{"compound": "BaPtAl2", "space_group": "R3m", "system": "(11-20) surface, 4.4 Å film", "method": "DFT (r2SCAN)", "mean distance to the closest neighbouring atom [Å]": 2.713, "z_max − z_min of the slab's atomic positions [Å]": 3.087, "smallest interatomic separation [Å]": 2.491}
{"compound": "TiNb2Mo3", "space_group": "P4/mmm", "system": "(110) surface, 4.5 Å film", "method": "HSE03", "work function [eV]": 4.49}
{"compound": "monoclinic YPd8Ga4", "space_group": "C2/m, No. 12", "method": "DFT-PBEsol", "density of states within about 0.4 eV of the Fermi energy [states/eV per atom]": 0.409}
{"compound": "tetragonal Au2ZnAt4", "space_group": "P-42m, No. 111", "system": "Cd_{Zn}, 1 in every 4 substituted", "method": "hybrid DFT (HSE06)", "theoretical maximum bandgap in the neighbourhood of the Fermi energy [eV]": 1.091, "theoretical occupied-unoccupied gap [eV]": 1.091}
{"compound": "rhombohedral CdInSbS", "space_group": "R3m, No. 160", "system": "(11-20) surface plane, 4.4 Å thick", "method": "r2SCAN+SOC", "E_vac − E_VBM [eV]": 5.53}
{"compound": "cubic YbIn3", "space_group": "Pm-3m, No. 221", "system": "(111) surface plane, 10.5 Å thick", "method": "DFT (r2SCAN)", "work function [eV]": 3.87}
{"compound": "tetragonal Ca2Au3Ga4Al", "space_group": "P-4m2, No. 115", "method": "DFT-PBEsol", "density of states within about 0.4 eV of the Fermi energy [states/eV per atom]": 0.405}
{"compound": "orthorhombic Zr2TiSnO8", "space_group": "C222, No. 21", "method": "HSE12", "theoretical band gap [eV]": 5.47}
{"compound": "cubic HfPtNiIn", "space_group": "F-43m, No. 216", "method": "DFT-PBEsol", "elastic stiffness coefficient c44 [GPa]": 75.07, "Poisson's ratio (Hill)": 0.396}
{"compound": "NaIrS2", "space_group": "P-3m1", "system": "(11-20) surface, 3.6 Å film", "method": "SCAN+rVV10", "remark": "doubtful: it includes the strain energy of another functional's geometry", "surface formation energy [J/m²]": 1.09}
{"compound": "hexagonal Hf2PbC", "space_group": "P6_3/mmc, No. 194", "system": "(11-20) surface plane, 8.3 Å thick", "method": "DFT (r2SCAN)", "density of states within about 0.2 eV of the Fermi energy [states/eV per atom]": 0.435}
{"compound": "orthorhombic La2TaN3O", "space_group": "Immm, No. 71", "system": "V_{Ta}[0], 35 atoms per supercell", "method": "DD-r2SCANH", "theoretical maximum bandgap in the neighbourhood of the Fermi energy [eV]": 0.594, "theoretical occupied-unoccupied gap [eV]": 0.240, "total spin magnetic moment of the cell [Bohr magnetons]": 1, "largest on-site spin moment [Bohr magnetons]": 0.755}
{"compound": "orthorhombic Ni2AgSn", "space_group": "Ama2, No. 40", "system": "(100) surface plane, 4.4 Å thick", "method": "DFT (r2SCAN)", "theoretical band gap [eV]": 0.00}
{"compound": "Ga2Al3BN6", "space_group": "R3", "system": "neutral B vacancy, 48-atom cell, from the pure elements", "method": "r2SCAN+D4", "defect formation energy [eV]": 7.92}
{"compound": "orthorhombic Ti5NbCo6", "space_group": "Immm, No. 71", "system": "(010) surface plane, 9.7 Å thick", "method": "N12", "remark": "doubtful: it includes the strain energy of another functional's geometry", "surface formation energy [J/m²]": 2.81}
{"compound": "trigonal YScN2", "space_group": "P-3m1, No. 164", "system": "V_{Y}[0] (site 1 of 2), relative to the pure elements, supercell of 48 atoms", "method": "DFT (LDA)", "remark": "doubtful: it includes the strain energy of another functional's geometry", "defect formation energy [eV]": 9.51}
{"compound": "tetragonal CrRhPt14", "space_group": "P4/mmm, No. 123", "system": "Ni_{Pt} (site 5 of 5), 1 in every 28 substituted", "method": "vdW-DF2", "remark": "doubtful", "total spin magnetic moment of the cell [Bohr magnetons]": 1.798}
{"compound": "cubic RhPtGe", "space_group": "F-43m, No. 216", "system": "(110) surface plane, 8.1 Å thick", "method": "DFT (LDA)", "remark": "doubtful: it includes the strain energy of another functional's geometry", "surface formation energy [J/m²]": 1.92}
{"compound": "tetragonal La2Zn3InAl4", "space_group": "P-4m2, No. 115", "system": "In_{Zn}[0] (4-fold site), 30 atoms per supercell", "method": "DFT (r2SCAN)", "mean outward displacement of first-shell atoms from the defect site [Å]": 0.114, "maximum change in position of a host atom [Å]": 0.120}
{"compound": "orthorhombic Ca3MgO4", "space_group": "Pmmm, No. 47", "system": "Li_{Mg}, 1 in every 4 substituted", "method": "hybrid DFT (HSE06)", "remark": "doubtful: it includes the strain energy of another functional's geometry", "substitution energy E_sub [eV]": 3.98}
{"compound": "hexagonal CsLaTe2", "space_group": "P6_3/mmc, No. 194", "method": "SevenNet-0 (machine-learned potential)", "shear modulus (VRH average) [GPa]": 8.43, "Young's modulus (Voigt–Reuss–Hill average) [GPa]": 22.16, "elastic stiffness coefficient c11 [GPa]": 35.66, "elastic stiffness coefficient c12 [GPa]": 16.96, "elastic stiffness coefficient c13 [GPa]": 13.04, "elastic stiffness coefficient c33 [GPa]": 25.52}
{"compound": "Y8PtSe3S4", "space_group": "R-3m", "system": "neutral S-on-Se antisite, 32-atom cell", "method": "DFT (r2SCAN)", "mean outward displacement of first-shell atoms from the defect site [Å]": -0.071, "maximum change in position of a host atom [Å]": 0.083}
{"compound": "tetragonal Mg5CuZn4", "space_group": "P4/mmm, No. 123", "method": "rev-vdW-DF2", "density of states within about 0.4 eV of the Fermi energy [states/eV per atom]": 0.278}
{"compound": "orthorhombic Li2O", "space_group": "Pnma, No. 62", "system": "(001) surface plane, 5.8 Å thick", "method": "hybrid DFT (HSE06)", "surface formation energy [J/m²]": 0.54}
{"compound": "orthorhombic CsBeBr3", "space_group": "Cmc2_1, No. 36", "system": "Te_{Br} (next to 2 Be), 1 in every 18 substituted", "method": "GAM", "total spin magnetic moment of the cell [Bohr magnetons]": 1, "largest on-site spin moment [Bohr magnetons]": 0.403}
{"compound": "monoclinic Ca3La3Pd4", "space_group": "C2, No. 5", "system": "V_{La}[0] (site 1 of 2), 30 atoms per supercell", "method": "DFT (r2SCAN)", "mean outward displacement of first-shell atoms from the defect site [Å]": 0.207, "maximum change in position of a host atom [Å]": 0.383}
{"compound": "monoclinic Fr3HBrF", "space_group": "C2/m, No. 12", "method": "hybrid DFT (HSE06)", "average bond length from F to its 6 closest atoms [Å]": 3.302, "average bond length from Br to its 6 closest atoms [Å]": 3.641}
{"compound": "trigonal Ti2Sn3S6Se4", "space_group": "P3m1, No. 156", "system": "Se_{S}[0] (site 4 of 6), relative to the pure elements, supercell of 45 atoms", "method": "r2SCAN+D3(BJ)", "defect formation energy [eV]": 0.30}
{"compound": "monoclinic Cd4Hg3Te7", "space_group": "C2, No. 5", "system": "Se_{Te} (site 5 of 7), 1 in every 14 substituted", "method": "hybrid DFT (HSE06)", "theoretical maximum bandgap in the neighbourhood of the Fermi energy [eV]": 0.688, "theoretical occupied-unoccupied gap [eV]": 0.688}
{"compound": "4H-ZnS", "system": "Sn_{S} (site 1 of 2), 1 in every 16 substituted", "method": "DFT (LDA)", "total spin magnetic moment of the cell [Bohr magnetons]": 0.085, "largest on-site spin moment [Bohr magnetons]": 0.035}
{"compound": "orthorhombic Hf2TiRu4Al", "space_group": "Pmmm, No. 47", "method": "MACE-MPA-0 (machine-learned potential)", "bulk modulus B [GPa]": 211}
{"compound": "monoclinic Sc3NO3", "space_group": "P2_1/m, No. 11", "system": "(010) surface plane, 6.3 Å thick", "method": "HSE12", "E_vac − E_VBM [eV]": 5.89}